Calculated properties

hexagonal Y8Te [P-62m], Te(i)^{0} defect, 27-atom host supercell | r²SCAN+D3(BJ)-ATM+SOC | electronic DOS in a window of about ±0.4 eV centered on the Fermi energy: 1.076 states/eV per atom
monoclinic Zr2AuAl2 [C2/m], Pd(Au) defect, x_Pd = 25% | optB88-vdW | electronic DOS in a window of about ±0.4 eV centered on the Fermi energy: 0.691 states/eV per atom
Pd4Cu5 [I4/mmm], (100) surface, 8.0 Å film | HSE06 hybrid DFT | workfunction: 4.62 eV
monoclinic strontium orthosilicate | HSE06 hybrid DFT | calculated largest spacing between adjacent energy levels near the Fermi level: 6.310 eV | calculated energy gap between occupied and unoccupied states: 6.310 eV
chalcopyrite silver aluminum selenide | HSE06 hybrid DFT | calculated largest spacing between adjacent energy levels near the Fermi level: 2.326 eV | calculated energy gap between occupied and unoccupied states: 2.326 eV [measured: band gap 2.55 eV (chalcopyrite)]
rhombohedral Sb3Se4 [R-3m] | DFT-LDA | calculated electronic band gap: 0.00 eV
MgSc3In2 [P4/mmm], (110) surface, 10.0 Å film | DFT (PBEsol) | surface formation energy: 1.18 J m⁻²
Hg3ZnSe2Te2 [R3m], neutral Hg vacancy (site 3 of 3), 32-atom cell, from the pure elements | HSE06 hybrid DFT (remark: doubtful: it includes the strain energy of another functional's geometry) | E_form: 1.82 eV
orthorhombic Tl3ClBr2 [Immm], (010) face, 13.0 Å thick film | DFT (PBEsol) | valence band maximum below the vacuum level: 5.31 eV
Sc2HfB6 [P6/mmm], neutral Hf-on-Sc antisite, 27-atom cell, from the pure elements | PET-MAD-S 1.6 (machine-learned potential) | E_form: -0.49 eV
trigonal HfCu8In3 [P3m1], Vac(Cu)^{0} defect (site 1 of 4), 36-atom host supercell | DFT (PBEsol) | electronic DOS in a window of about ±0.4 eV centered on the Fermi energy: 0.341 states/eV per atom
orthorhombic NiTi [Pnma], (010) face, 6.1 Å thick film | DFT (PBEsol) | workfunction: 4.38 eV
monoclinic Hg3ZnS4 [Cm] | Stillinger-Weber (force field) | volume per atom: 23.7 Å^3/atom
monoclinic Ga2Al3As5 [C2], Vac(Al)^{0} defect (site 2 of 2), 40-atom host supercell | HSE06 hybrid DFT | calculated largest spacing between adjacent energy levels near the Fermi level: 1.212 eV | calculated energy gap between occupied and unoccupied states: 0.442 eV | total spin moment ms of the cell: 3 Bohr magnetons | highest spin moment of any atom: 0.329 Bohr magnetons
mazorite (Ba3P2O8), Si(P) defect, substituted fraction x = 1/8 | r²SCAN+D4 | total spin moment ms of the cell: 1 Bohr magnetons | highest spin moment of any atom: 0.298 Bohr magnetons
monoclinic AcHO2 [P2_1/m] | BEEF-vdW (remark: without LO-TO splitting) | highest Γ-point phonon frequency: 3776 cm-1
Sr4ZnIn, (110) thin film, thickness ≈ 8 Å, Cd substituted for the outermost In | HSE12+SOC | calculated electronic band gap: 0.00 eV
full-Heusler ZrNi2In, (110) face, 4.4 Å thick film | MS-PBEl | calculated electronic band gap: 0.00 eV
LaAgInGa [F-43m] | MACE-MPA-0 (machine-learned potential) | polycrystalline longitudinal sound velocity: 3.126 km/s | transverse elastic wave velocity in the polycrystal: 1.330 km/s | Debye temperature ΘD from the average sound velocity: 156.5 K
tetragonal Pb2BaBN3 [P4/mmm] | vdW-DF3-opt1 | volume per atom: 18.7 Å^3/atom
triclinic AlPTe2Se2 [P1] | HSE06 hybrid DFT | volume per atom: 30.8 Å^3/atom
tetragonal BaSr3Au8Al4Sn4 [I4mm] | SOGGA11 | enthalpy of formation: -0.69 eV per atom
Ba2LaTaO6 [R-3], Ir substituting for Ta, 1 in 4 | AM05 (remark: doubtful: it includes the strain energy of another functional's geometry) | ΔE_sub: 8.11 eV
tetragonal MgMoPt6 [P4/mmm], Mo(Pt)^{0} defect (next to 4 Mg and 8 Pt), 32-atom host supercell | TASK | electronic DOS in a window of about ±0.4 eV centered on the Fermi energy: 0.735 states/eV per atom
tetragonal Co3Ni2Si5 [P4/mmm], (110) face, 3.9 Å thick film | HISS (remark: doubtful) | workfunction: 5.23 eV
monoclinic Fe2InGa3Se8 [C2] | DFT (PBEsol) | electronic DOS in a window of about ±0.4 eV centered on the Fermi energy: 0.384 states/eV per atom | spin polarisation of the electronic states near the Fermi level: -87.68 % | highest spin moment of any atom: 3.171 Bohr magnetons | mixing energy relative to FeIn2Se4 and FeGa2Se4 in the I-42m structure: 3.375 meV atom⁻¹
rhombohedral Hf2MoFe3 [R-3m] | r2SCAN meta-GGA (remark: not the ground state) | electronic DOS in a window of about ±0.4 eV centered on the Fermi energy: 0.677 states/eV per atom | spin polarisation of the electronic states near the Fermi level: 19.90 % | highest spin moment of any atom: 2.413 Bohr magnetons
FeCoNi [Imm2], Al substituting for Ni, 1 in 9 | DFT (PBEsol) | ΔE_sub: -1.10 eV
TaIrRh [P63/mmc], (10-10) surface, 15.2 Å film | vdW-DF2 | calculated electronic band gap: 0.00 eV
monoclinic Ca2Ir2GaAl [C2/c], Ag(Ir) defect, substituted fraction x = 1/8 | r²SCAN+SOC | electronic DOS in a window of about ±0.4 eV centered on the Fermi energy: 0.419 states/eV per atom
SrNi2TeO6 [R3] | r2SCAN meta-GGA | a: 5.324 Å | unit cell dimension c: 14.52 Å
Zr3V2C5 [C2/m], neutral Zr-on-V antisite, 30-atom cell, from the pure elements | MACE-MPA-0 (machine-learned potential) | E_form: -0.90 eV